DFT results

Interstitial Ni (Ni_i) diffusion in tantalum mononitride [No. 189] was studied in DFT-r2SCAN, where its Bader atomic charge of nickel in the transition-state configuration equals -0.23 e, its μ(Ni) at the transition state equals 0 Bohr magnetons, its transition-state relaxation volume equals 14.0 Å³, its shortest Ni-N interatomic distance at the saddle point equals 1.78 angstrom and its shortest Ni-Ta interatomic distance at the saddle point equals 2.09 angstrom.